DFT results

When AcTiO3 in Pnma (u: 3.7, j: 0.41, bands: r2scan, kelvin: 600) is calculated with r2SCAN+DMFT on the frontier bands at 600 K with U = 3.7 eV and J = 0.41 eV, paramagnetic, the single-axis long-lived local moment of the paramagnetic phase with the frontier bands treated in DMFT is 1 Bohr magnetons.

When tetragonal MoZrBa2O6 in I4/mmm, no. 139 (u: 2.7, j: 0.32, bands: r2scan, kelvin: 600) is calculated with r2SCAN+DMFT on the frontier bands at 600 K with U = 2.7 eV and J = 0.32 eV, paramagnetic, the single-axis long-lived local moment of the paramagnetic phase with the frontier bands treated in DMFT is 1.9 Bohr magnetons.

When CaMoO3 in Pnma (bands: r2scan, kelvin: 600) is calculated with r2SCAN+DMFT on the frontier bands at 600 K, paramagnetic, the single-axis long-lived local moment of the paramagnetic phase with the frontier bands treated in DMFT is 0.9 Bohr magnetons.

When rhombohedral TiNaSe2 in R-3m, no. 166 (u: 3.3, j: 0.47, bands: r2scan, kelvin: 760) is calculated with r2SCAN+DMFT on the frontier bands at 760 K with U = 3.3 eV and J = 0.47 eV, paramagnetic, the single-axis long-lived local moment of the paramagnetic phase with the frontier bands treated in DMFT is 0.9 Bohr magnetons.